r²SCAN+rVV10 predicts that a PtSe2 monolayer on a polar single-layer CuBiP2Se6 substrate (√3×√3 on 1×1 cells, relative rotation 30°, lattice mismatch taken up by the polar layer, on switching its dipole from away from PtSe2 to toward it) (remark: not checked against measurements) has an energy change per unit area of -0.41 meV/Å^2, a change in the electrostatic potential step ΔV (vacuum above minus vacuum below) of 0.512 V and a shift in mean atomic-site electrostatic potential of PtSe2 with respect to that of the polar layer of 0.213 V. HSE06-D3(BJ) on r²SCAN+rVV10 geometries gives a vertical heterostructure of one SnSe2 monolayer on one polar α-In2Se3-type In2Te3 monolayer (2×2 on (√3×√3)R30°, polar layer strained, dipole toward SnSe2 minus dipole away from SnSe2) (remark: not checked against measurements; rough, as the gap is nearly or fully closed) an energy change per unit area of 0.86 meV/Å^2 and a change in the electrostatic potential step ΔV (vacuum above minus vacuum below) of 1.943 V. optB86b-vdW predicts that a BN monolayer on a polar single-layer CuBiP2Se6 substrate (√7×√7 on 1×1 cells, relative rotation 19°, lattice mismatch taken up by the polar layer, on switching its dipole from away from BN to toward it) (remark: not checked against measurements; sensitive to the choice of valence shells) has an energy change per unit area of -0.74 meV/Å^2.